Computed values

amorphous ternary oxide containing indium and zinc in a mole ratio of 1 to 1, O atom (neighbours Zn at 1.93 Å (which has 4 O), In at 2.03 Å (4 O), Zn at 2.05 Å (5 O), Zn at 2.08 Å (4 O); 2.42 Å from the defect) at an O vacancy (charge +2; the missing O was bonded to 2 In and 2 Zn; nearest metals In at 2.4 Å, In at 2.7 Å, Zn at 2.7 Å, Zn at 2.7 Å and Zn at 2.7 Å) by HSE06 on r2SCAN geometries (remark: such values missed their lab check; a learned potential made the glass) => ¹⁷O quadrupolar coupling constant C_Q 2.55 MHz, asymmetry ηQ of the quadrupole coupling tensor 0.79
amorphous mixed oxide of indium, gallium and zinc in the atomic proportions 2:1:1, O atom (neighbours Ga at 1.83 Å (which has 4 O), In at 2.09 Å (5 O), In at 2.18 Å (6 O); 2.47 Å from the defect) at an O vacancy with one H 2.6 Å away (charge -1; as H on metal; the missing O was bonded to 3 In; the metals nearest to the vacant site are In at 1.7 Å, In at 1.8 Å, In at 2.3 Å, In at 3.1 Å and Ga at 3.4 Å) by HSE06 on r2SCAN geometries (remark: such values missed their lab check; a learned potential made the glass; it may ionize in a larger cell; metals trap two of the electrons, and in HSE06 such forms are almost never as stable as charge +1) => ¹⁷O quadrupolar coupling constant C_Q 5.11 MHz, asymmetry ηQ of the quadrupole coupling tensor 0.29
amorphous ternary oxide containing gallium and zinc in a mole ratio of 2 to 1, O atom (bonded to 2 Ga and 2 Zn at 1.92 to 2.09 Å), defect-free, quenched sample 5 by r²SCAN (remark: such values missed their lab check; a learned potential made the glass) => ¹⁷O quadrupolar coupling constant C_Q -2.52 MHz, asymmetry ηQ of the quadrupole coupling tensor 0.33
amorphous mixed oxide of indium, gallium and zinc in the atomic proportions 1:4:1, O atom (bonded to 1 In and 2 Ga; 3.70 Å from the defect) at an O vacancy (charge 0; the missing O was bonded to 3 Ga; nearest metals Ga at 1.5 Å, Ga at 1.7 Å, Ga at 2.5 Å, Ga at 3.3 Å and Ga at 3.5 Å) by LAK on r2SCAN geometries (remark: such values missed their lab check; a learned potential made the glass) => ¹⁷O quadrupolar coupling constant C_Q 4.56 MHz